DFT results

formula, symmetry, system, functional, remark, result
Ga2Al2NP3, #8, under biaxial strain of -1% in the (100) plane, PET-OMat-S (machine-learned potential), -, "E(ε) − E(0) 2.413 meV/atom; average in-plane normal stress (+ tensile, − compressive) -2.176 GPa"
IrNi5, #189, under biaxial strain of +0.75% in the (0001) plane, LDA, -, "E(ε) − E(0) 1.911 meV/atom; average in-plane normal stress (+ tensile, − compressive) 3.488 GPa"
Cd3HgS2Se2, #160, under biaxial strain of -0.8% in the (11-20) plane, GGA-PBEsol, -, "E(ε) − E(0) 1.022 meV/atom; average in-plane normal stress (+ tensile, − compressive) -0.654 GPa"
ordered NaSe0.5S0.5, #186, "+1.6% (10-10) biaxial strain, out-of-plane dimension fixed", PET-OMat-S (machine-learned potential), -, "E(ε) − E(0) 1.848 meV/atom; average in-plane normal stress (+ tensile, − compressive) 0.740 GPa"
PbSn4Se5, #12, under biaxial strain of -1.2% in the (001) plane, r²SCAN, -, "E(ε) − E(0) 2.709 meV/atom; average in-plane normal stress (+ tensile, − compressive) -1.283 GPa"
Fe3Cu4, #146, "+4.5% (10-10) biaxial strain, out-of-plane dimension fixed", PET-OMat-S (machine-learned potential), -, "E(ε) − E(0) 40.91 meV/atom; average in-plane normal stress (+ tensile, − compressive) 11.15 GPa"
strontium aluminum niobate, #123, [001] axis strained uniaxially by -1%, SevenNet-l3i5+D3(BJ) (machine-learned potential), -, E(ε) − E(0) 0.695 meV/atom; uniaxial stress (tension positive) -1.813 GPa
Ga4AlAs5, I-4, +0.5% biaxial strain in the (001) plane, GFN1-xTB (tight binding), -, "E(ε) − E(0) 0.287 meV/atom; average in-plane normal stress (+ tensile, − compressive) 0.374 GPa"
ZrAs2O6F2, P-3m1, -1.2% uniaxial strain along [0001], SevenNet-0+D3(BJ) (machine-learned potential), -, E(ε) − E(0) 0.126 meV/atom; uniaxial stress (tension positive) -0.219 GPa
CdAl2SnO6, P-3m1, -2% biaxial strain in the (0001) plane, rev-vdW-DF2, -, "E(ε) − E(0) 5.689 meV/atom; average in-plane normal stress (+ tensile, − compressive) -4.378 GPa"
wurtzite magnesium selenide, -, [1-100] axis strained uniaxially by -1.5%, GGA-PBEsol, -, E(ε) − E(0) 0.750 meV/atom; uniaxial stress (tension positive) -0.589 GPa
Ba6SnO8, #225, under biaxial strain of +1.5% in the (001) plane, r²SCAN, doubtful: two programs disagree under PBEsol, E(ε) − E(0) 3.717 meV/atom
YScO4, #8, under biaxial strain of +1% in the (001) plane, SevenNet-0 (machine-learned potential), -, "E(ε) − E(0) 1.483 meV/atom; average in-plane normal stress (+ tensile, − compressive) 1.960 GPa"
Zr4Co3NiSi4, #121, under biaxial strain of +1% in the (001) plane, SevenNet-0 (machine-learned potential), -, "E(ε) − E(0) 2.515 meV/atom; average in-plane normal stress (+ tensile, − compressive) 2.428 GPa"
4H-silicon carbide, -, +3.6% shear deformation between [1-100] and [0001], MACE-MPA-0 (machine-learned potential), -, E(ε) − E(0) 5.786 meV/atom; shear stress τ 4.876 GPa
Al6N5As, #146, "+1% (0001) biaxial strain, out-of-plane dimension fixed", SevenNet-l3i5 (machine-learned potential), -, "E(ε) − E(0) 2.941 meV/atom; average in-plane normal stress (+ tensile, − compressive) 3.767 GPa"
La5ZnPb3, #193, under biaxial strain of +0.8% in the (0001) plane, PET-OMAD-S (machine-learned potential), -, "E(ε) − E(0) 1.118 meV/atom; average in-plane normal stress (+ tensile, − compressive) 0.728 GPa"
Ba2HfGeO6, #123, [100] axis strained uniaxially by -2%, PET-OMat-S (machine-learned potential), -, E(ε) − E(0) 4.331 meV/atom; uniaxial stress (tension positive) -5.178 GPa
CuAuInAlTe4, #82, under biaxial strain of -0.8% in the (110) plane, GGA-PBEsol, -, "E(ε) − E(0) 1.044 meV/atom; average in-plane normal stress (+ tensile, − compressive) -0.719 GPa"
Mg4NiPtS8, #12, [100] axis strained uniaxially by +0.8%, r²SCAN, -, E(ε) − E(0) 0.272 meV/atom; uniaxial stress (tension positive) 0.622 GPa
K2ScInO4, #187, under biaxial strain of -1% in the (0001) plane, PET-OMat-S (machine-learned potential), -, "E(ε) − E(0) 2.162 meV/atom; average in-plane normal stress (+ tensile, − compressive) -2.421 GPa"
TaW3Cu2, #65, [010] axis strained uniaxially by +1.5%, EAM (force field), doubtful: it relaxed to a cell whose proportions differ from the given one's by over 8%, E(ε) − E(0) 2.755 meV/atom; uniaxial stress (tension positive) 3.825 GPa
Rh4Co5Ni, #187, [11-20] axis strained uniaxially by +3%, PET-OMat-S (machine-learned potential), -, E(ε) − E(0) 8.777 meV/atom; uniaxial stress (tension positive) 7.206 GPa
Fe2Pd5, #15, "uniaxial strain ∥ [010]: -2.4%, transverse dimensions constant", EAM (force field), -, E(ε) − E(0) 7.399 meV/atom; uniaxial stress (tension positive) -7.247 GPa
In5AlP5Sb, #156, "uniaxial strain ∥ [1-100]: +2%, transverse dimensions constant", vdW-DF2, -, E(ε) − E(0) 2.862 meV/atom; uniaxial stress (tension positive) 1.583 GPa
ScPdSn, P-62m, +2% uniaxial strain along [0001], PET-OMat-S (machine-learned potential), -, E(ε) − E(0) 1.884 meV/atom; uniaxial stress (tension positive) 1.445 GPa
NbCoCu4, F-43m, -1.5% biaxial strain in the (001) plane, SevenNet-l3i5 (machine-learned potential), -, "E(ε) − E(0) 4.934 meV/atom; average in-plane normal stress (+ tensile, − compressive) -4.309 GPa"
PbGeSeO6, P312, +1.5% uniaxial strain along [0001], r²SCAN, -, E(ε) − E(0) 0.906 meV/atom; uniaxial stress (tension positive) 1.874 GPa
Ga7AlTeSe7, #156, [1-100] axis strained uniaxially by +1%, MACE-MPA-0+D3(BJ) (machine-learned potential), -, E(ε) − E(0) 0.552 meV/atom; uniaxial stress (tension positive) 0.702 GPa
Ge4Si7C, #156, under biaxial strain of +1.5% in the (0001) plane, PET-MAD-S 1.6 (machine-learned potential), -, "E(ε) − E(0) 5.121 meV/atom; average in-plane normal stress (+ tensile, − compressive) 2.763 GPa"
CdO, Fm-3m, "+2% biaxial strain in the (001) plane, other dimensions held", HSE, -, "E(ε) − E(0) 9.643 meV/atom; average in-plane normal stress (+ tensile, − compressive) 5.584 GPa"
FePt5, #12, under biaxial strain of +2% in the (100) plane, PET-OMat-S (machine-learned potential), -, "E(ε) − E(0) 7.921 meV/atom; average in-plane normal stress (+ tensile, − compressive) 3.994 GPa"